First-principles data

Calculations on Ga₂BaSi₂ (I4/mmm, No. 139) with r2SCAN yield a ρ_calc of 4.91 g/cc, an energy relative to the most stable decomposition products of 132 meV/atom, a cohesive energy (E_coh) of 3.67 eV/atom and a D(E_F) of 0.32 per eV per atom.
With r2SCAN, we obtain for valentinite (Sb₂O₃) a ρ_calc of 5.66 g/cc, an energy relative to the most stable decomposition products of -55 meV/atom and a cohesive energy (E_coh) of 4.13 eV/atom. When Sb2O3 (Pccn) is measured, the density is 5.7 g/cm³ (orthorhombic, approximate). When Sb2O3 (phase not stated) is measured, the cohesive energy is 4.14 eV per atom (heats of formation).
With r2SCAN, we obtain for alpha-Al₂BaGe₂ a ρ_calc of 4.64 g/cc, an energy relative to the most stable decomposition products of -116 meV/atom, a cohesive energy (E_coh) of 3.89 eV/atom and a D(E_F) of 0.05 per eV per atom.
With r²SCAN+rVV10, we obtain for PbSnF8 (I-4) a ρ_calc of 6.54 g/cc, an energy relative to the most stable decomposition products of 11 meV/atom and a cohesive energy (E_coh) of 3.75 eV/atom.
With r2SCAN, we obtain for NaLi4Cl5 (R-3m) a ρ_calc of 2.13 g/cc, an energy relative to the most stable decomposition products of 10 meV/atom and a cohesive energy (E_coh) of 3.45 eV/atom.
With r2SCAN, we obtain for brannerite-type V₂ZnO₆ (C2/m, No. 12) a ρ_calc of 4.36 g/cc, an energy relative to the most stable decomposition products of 1 meV/atom and a cohesive energy (E_coh) of 5.43 eV/atom. In experiments on V2ZnO6 (C2), the density is 4350 kg/m³.
With LDA, we obtain for Sn₁₅Mo₄Ti₉Hf₁₂ (P6₃/mcm, No. 193) a ρ_calc of 10.37 g/cc and a D(E_F) of 0.68 per eV per atom.
Calculations on NbEuF₆ (R-3m, No. 166) with r2SCAN yield a ρ_calc of 3.57 g/cc, an energy relative to the most stable decomposition products of 71 meV/atom and a cohesive energy (E_coh) of 5.31 eV/atom.
Calculations on Li3GdSi2 (P-3m1) with r2SCAN yield a ρ_calc of 3.60 g/cc, an energy relative to the most stable decomposition products of 140 meV/atom, a cohesive energy (E_coh) of 3.35 eV/atom and a D(E_F) of 0.53 per eV per atom.
Calculations on Re2Pd2Ag (P-3m1) with BEEF-vdW yield a ρ_calc of 14.60 g/cc and a D(E_F) of 0.82 per eV per atom.
Calculations on Na₃AsOS₃ (R3m, No. 160) with r2SCAN yield a ρ_calc of 2.65 g/cc, an energy relative to the most stable decomposition products of 37 meV/atom and a cohesive energy (E_coh) of 3.38 eV/atom.
With r2SCAN, we obtain for SrSbF₅ (Pbcm, No. 57) a ρ_calc of 4.66 g/cc, an energy relative to the most stable decomposition products of -32 meV/atom and a cohesive energy (E_coh) of 4.52 eV/atom.